amorphous Ta2O5 with 4.7 OH per nm², reaction [C2H3O2]H* + Hf(NMe2)4 → [C2H3O2]Hf(NMe2)3* + HNMe2 (Hf(NMe2)4 = tetrakis(dimethylamido)hafnium) at a full inhibitor layer of acetic acid (bound by AcOH + OH* → C2H3O2* + H2O; 3.9 per nm²), 1.27 nm² cell, gas at 10 Pa
functional: transition-state theory on r2SCAN+rVV10
remark: not checked against measurements; an upper limit; one patch of a glass that a learned potential made; the slab has a lower form; with estimated vibrations
log10 of the net rate per site in s⁻¹, ignoring competing reactions (150 °C): 4.1
log10 of the net rate per site in s⁻¹, ignoring competing reactions (250 °C): 4.1
log10 of the net rate per site in s⁻¹, ignoring competing reactions (350 °C): 4.0

AlN(0001), with NH2 on three in four of the top Al atoms and NH3 on the rest, reaction NH2* + AcOH → OAc* + NH3 (AcOH = acetic acid), 1.00 nm² cell, gas at 10 Pa
functional: transition-state theory on r2SCAN+rVV10
remark: this method missed its lab check on sticking probabilities; a lower path may exist; the polar slab has an unscreened field; with estimated vibrations
log10 of the net rate per site in s⁻¹, ignoring competing reactions (150 °C): -26.3
log10 of the net rate per site in s⁻¹, ignoring competing reactions (250 °C): -21.3
log10 of the net rate per site in s⁻¹, ignoring competing reactions (350 °C): -17.9
log10 of the net rate per site in s⁻¹, ignoring competing reactions (450 °C): -15.4

gas-phase reaction Ba(NEt2)2 → BaH(NEt2) + EtN=CHMe
functional: CCSD(T)//PBE0-D3(BJ)
remark: not checked against measurements; the saddle lies below the separated products
activation enthalpy at 298 K (one step): 86.8 kJ/mol

I4/mmm Pt2Si(112) under a thin melt-quenched Al2O3 layer, layer of 51 atoms per nm², mean of 2 samples, 137 Å² surface cell
functional: LAK + Boltzmann transport
remark: the same calculation in r2SCAN missed its lab check on pure metals; a learned potential made the layer
diffuseness 1 - p of electron scattering (share of drift momentum lost, 0 if specular): 0.865
added resistivity times thickness per surface of a thick film (averaged over current directions): 25.92 μΩ cm nm
added resistivity times thickness per surface of a thick film (current along [11-1]): 24.31 μΩ cm nm
added resistivity times thickness per surface of a thick film (current along [1-10]): 27.47 μΩ cm nm

(100)-oriented Si slab with a 2×1 reconstruction and every dimer atom singly terminated by Br, one impact of a neutral 35 eV Ar atom, incident along the normal, aimed at a point 0.1 Å from the middle of the widest gap between the top atoms, on a line that passes 1.90 Å from Si 1.2 Å below the top and 0.15 Å from Si 2.5 Å below the top, slab at 0 K, at the moment of the greatest force on the projectile
functional: r2SCAN+rVV10 on r2SCAN geometries
remark: not checked against measurements; one trajectory, not a mean
potential energy (relative to the slab at rest and the projectile far away): 17.88 eV

second transition state in the aqueous cleavage of the Si-N bond of Si(NH2)3-N(SiH3)2 (a cluster model of silicon nitride) by acetic acid, 3 further explicit waters, etchant at 1 mol/L, associative path; at this point: 3 H transfers
functional: B3LYP-D4/C-PCM
Si-N distance (bond to the leaving group): 1.770 Å
magnitude of the imaginary frequency: 696 cm-1

gas-phase dissociative electron attachment e⁻ + Mo(OMe)4 → Mo(OMe)3⁻ + OCH3
functional: ωB97M-V//ωB97X-D3(BJ)
remark: not checked against measurements; a ground state's spin is unsure
thermochemical threshold energy at 0 K: 2.72 eV

intermediate in the aqueous cleavage of the Si-Cl bond of Si(SiH3)3-Cl (a cluster model of silicon after a halogen's etch) by F⁻, 4 further explicit waters, etchant at 1 mol/L, associative path; at this point: adduct
functional: ωB97M-V/SMD//B3LYP-D4
Si-Cl Wiberg bond order (bond to the leaving group): 0.24
intrinsic atomic orbital charge on the central Si: 0.47 e
intrinsic atomic orbital charge on the leaving Cl: -0.71 e
Si-F Wiberg bond order (new bond): 0.47

H₂ molecule at an interstitial site in amorphous InGaZnO with an In:Ga:Zn ratio of 3:1:1, mean over sites beside voids
functional: HISS
remark: a learned potential made the glass; not checked against measurements
lowest single-hop barrier (charge 0, from H2 to one H on metal and a hydroxyl): 0.68 eV
lowest single-hop barrier (charge 0, H2 moves to another place): 1.06 eV

InGaZnO₄ quenched into the amorphous state at 270 K ps⁻¹, O atom (bonded to 1 In, 2 Ga and 1 Zn; 2.96 Å from the defect) at an O vacancy (charge +2; the missing O was bonded to 1 In, 1 Ga and 1 Zn; nearest metals In at 2.6 Å, Zn at 2.7 Å, Zn at 2.8 Å, Ga at 2.9 Å and In at 3.1 Å)
functional: DFT-r2SCAN
remark: such values missed their lab check; a learned potential made the glass; includes a lasting rearrangement of the glass
quadrupole coupling C_Q of ¹⁷O: -2.59 MHz
field-gradient asymmetry η: 0.61

bare TiN(100), reaction HfCl4 → HfCl3* + Cl* at a full inhibitor layer of aniline (bound by aniline → C6H6N* + ½ H2; 4.5 per nm²), less one molecule per cell,, 1.78 nm² cell
functional: rev-vdW-DF2//r2SCAN+rVV10
remark: not checked against measurements; from a constrained structure, not a true saddle; the top may be a constrained point on the way into the layer
transition-state energy (relative to the separated reactants): -0.03 eV
shift of the transition-state energy by the inhibitor (inhibited less uninhibited surface, each at its best site): 1.64 eV

reaction Ru(dmbd)(CO)3* → Ru(dmbd)(CO)2* + CO* on Ru(0001) precovered with 3.8 NH per nm², 1.59 nm² cell, dmbd: 2,3-dimethylbutadiene
functional: harmonic transition-state theory on RPBE//rev-vdW-DF2
remark: may be too fast, as any rise to the separated fragments isn't counted
log10 of the forward rate constant in s⁻¹ (200 °C): 11.3
log10 of the forward rate constant in s⁻¹ (300 °C): 11.6
log10 of the forward rate constant in s⁻¹ (400 °C): 11.9
log10 of the reaction probability per collision from the gas (300 °C, if the layer doesn't block it): -8.2

gaseous 1,4-C6H4F2, name: 1,4-difluorobenzene
functional: ωB97M-V//ωB97X-D3(BJ)
vertical ionization energy: 9.24 eV
adiabatic ionization energy: 8.94 eV

ScSi (scandium monosilicide) [#63], Si on Sc's site paired with one Sc vacancy
functional: r2SCAN + transition-state theory with r2SCAN vibrations
remark: this method missed its lab check on diffusion in compounds; its lowest form is 2 × Sc vacancy plus Si interstitial; a lower path may exist
log10 of the defect's own diffusion coefficient in cm²/s at 300 °C (along b): -19.8

Al-doped Σ3 (111)[11̄0] symmetric tilt grain boundary of fcc Ir, one solute atom per 0.77 nm²
functional: RPBE
remark: only its sign in r2SCAN was checked against measurements
Rice-Wang change in the work of separation per solute atom (negative if embrittling) (solute at its most stable site on either fracture surface): -0.16 eV

amorphous oxide of In and Zn in the atomic ratio 1:1, O atom (bonded to 4 In and 1 Zn at 2.00 to 2.62 Å), defect-free, quenched sample 3
functional: LAK on r2SCAN geometries
remark: such values missed their lab check; a learned potential made the glass
quadrupole coupling C_Q of ¹⁷O: 3.22 MHz

CH₂CCHCCH on Al-terminated θ-CuAl₂(001)
functional: RPBE//rev-vdW-DF2
remark: the same calculation in rev-vdW-DF2 missed its lab check on binding energies
harmonic free energy of adsorption at 10 Pa (200 °C): -0.86 eV
harmonic free energy of adsorption at 10 Pa (300 °C): -0.54 eV
harmonic free energy of adsorption at 10 Pa (400 °C): -0.21 eV

model of the native oxide film on cobalt, wurtzite CoO(0001) with bridging OH at a surface density of 5.7 nm⁻², reaction EtOH → OEt* + H* (by O-H scission; EtOH = ethanol), 1.40 nm² cell
functional: rev-vdW-DF2//r2SCAN+rVV10
remark: not checked against measurements; this method nearly closes the oxide's gap
reaction energy (from the separated reactants to the adsorbed products): -1.27 eV

the gas-phase ion-pair formation e⁻ + Rh(MeCp)(C2H4)2 → Rh(MeCp)(C2H4)⁻ + C2H4⁺ + e⁻
functional: B2GP-PLYP-D3(BJ)//ωB97X-D3(BJ)
remark: not checked against measurements
thermochemical threshold energy at 0 K: 11.27 eV

gaseous HfOI2, name: diiodooxohafnium
functional: CCSD(T)//ωB97X-D3(BJ)
remark: not checked against measurements; probably a little low, as the bonds to iodine come out too short
vertical electron affinity: 2.11 eV
anion vertical detachment energy: 2.29 eV

BuNH2 adsorbed on α-cristobalite SiO2(101) with 4.9 single silanols per nm², coverage 0.61 per nm², intact
functional: r2SCAN+rVV10
shortest hydrogen bond (O-H···N, from the surface's H to the acceptor): 1.50 Å
largest change in C-N bond length on adsorption: 0.017 Å

H-saturated Ge(100)-(2×1) dimer surface, one H per dimer atom, reaction Ge-H* + InMe3 → Ge-InMe2* + CH4 (ligand exchange on a hydrogen-ended surface), 1.28 nm² cell
functional: RPBE//r2SCAN+rVV10
remark: not checked against measurements
activation barrier (from the adsorbed state): 0.90 eV
transition-state energy (relative to the separated reactants): 1.26 eV
reverse barrier (from the adsorbed products): 2.19 eV
overall barrier (largest rise from any state to a later one, desorption included): 1.26 eV

titanium at the Σ7 (321)[1̄11] symmetric tilt grain boundary in fcc rhodium, one solute atom per 0.81 nm²
functional: RPBE
remark: only its sign in r2SCAN was checked against measurements
Rice-Wang change in the work of separation per solute atom (negative if embrittling) (solute at its most stable site on either fracture surface): -0.26 eV

CoSi₂ (cobalt disilicide) [#225], fluorite-type structure, in tension along [100], other stresses relaxed
functional: DFT-r2SCAN
remark: run without spin, though a magnetic state lies lower at the highest stress; past the first instability in r2SCAN
transverse strain (along [010], at 15% tensile strain): -4.9 %
transverse strain (along [010], at 17.5% tensile strain): -5.5 %
transverse strain (along [010], at 20% tensile strain): -6.1 %
transverse strain (along [010], at 22.5% tensile strain): -6.6 %
transverse strain (along [010], at 25% tensile strain): -7.0 %
transverse strain (along [010], at 27.5% tensile strain): -7.4 %

amorphous oxide of In and Ga in the atomic ratio 1:1, O atom (bonded to 2 In and 1 Ga; 2.48 Å from the defect) at interstitial H (charge -1; as H on metal; nearest metals Ga at 1.7 Å, In at 2.0 Å, In at 2.7 Å, Ga at 3.0 Å and In at 3.6 Å)
functional: DFT-r2SCAN
remark: such values missed their lab check; a learned potential made the glass; usually not the lowest form at this charge
quadrupole coupling C_Q of ¹⁷O: -2.99 MHz
field-gradient asymmetry η: 0.88

clean β2(2×4)-reconstructed GaAs(001), reaction 2 As (top layer) → As2(g) + a dimer vacancy (desorption of a group V dimer) at the two atoms of one dimer (bare As and bare As), the dimer is a top one, 2.55 nm² cell
functional: rev-vdW-DF2//r2SCAN+rVV10
remark: not checked against measurements; for the first to leave a perfect terrace; no saddle was found
activation barrier: 3.03 eV

surface step Mo(CH₂CHCHCH₂)₂* + O* → Mo(CH₂CHCHCH₂)(CH₂CHCCH₂)* + OH* on the (110) face of molybdenum
functional: r2SCAN+rVV10//rev-vdW-DF2
remark: this method puts whole depositions too far uphill
reaction energy (each species adsorbed separately): 0.76 eV

N(CH₃)₂* → CH₃NCH₂* + H* on the Si-terminated tetragonal WSi₂(112) surface
functional: harmonic transition-state theory on RPBE//rev-vdW-DF2
log10 of the forward rate constant in s⁻¹ (200 °C): -0.6
log10 of the forward rate constant in s⁻¹ (300 °C): 1.6
log10 of the forward rate constant in s⁻¹ (400 °C): 3.2

a Si vacancy with added 2 H near the interface of SiO2 on Si(001) (model 3), 3.4 Å into the Si from interface 1
functional: DFT-HSE06
remark: one site in one model; a nearby site is lower; a lower state of another sort isn't counted; includes a wider rearrangement of the stack; not checked against measurements
passivation reaction energy (negative if exothermic) exchanging atoms with H2 molecules (Fermi level at mid-gap of Si): -1.28 eV

amorphous In-Ga-Zn-O (In:Ga:Zn = 4:1:1), H atom (neighbours Ga at 1.57 Å (which has 3 O), In at 1.99 Å (5 O); nearest O at 2.24 and 2.51 Å) at an O vacancy holding one H (charge -1; as H on metal; the missing O was bonded to 2 In and 1 Ga; nearest metals In at 1.7 Å, In at 1.8 Å, In at 2.1 Å, In at 3.0 Å and In at 3.6 Å)
functional: HSE06 on r2SCAN geometries
remark: such values missed their lab check, which had only other elements; a learned potential made the glass; it may ionize in a larger cell; metals trap two of the electrons, and in HSE06 such forms are almost never as stable as charge +1
quadrupole coupling C_Q of ²H: 0.096 MHz
field-gradient asymmetry η: 0.09

the aqueous oxidation of the Ge-H bond of GeF3-H by H2O2, 3 further explicit waters, etchant at 1 mol/L, multistep oxidation
functional: ωB97M-V/C-PCM//B3LYP-D4
remark: this method missed its lab check; probably too high, as this functional overestimates saddles with a long O-O bond
Gibbs energy of the third transition state relative to the separated reactants (H-O forms, Ge-H breaks and O-O breaks, 25 °C): 103.4 kJ/mol

gaseous Al(MeCp)Me2, name: dimethyl(methylcyclopentadienyl)aluminium
functional: binary-encounter-Bethe (BEB) theory on Hartree-Fock orbitals with an ωB97M-V threshold
remark: not checked against measurements
electron-impact ionization rate coefficient (Maxwellian electrons, kT = 2 eV): 8.4e-16 m³/s
electron-impact ionization rate coefficient (Maxwellian electrons, kT = 3 eV): 5.6e-15 m³/s
electron-impact ionization rate coefficient (Maxwellian electrons, kT = 5 eV): 3.2e-14 m³/s
electron-impact ionization rate coefficient (Maxwellian electrons, kT = 10 eV): 1.6e-13 m³/s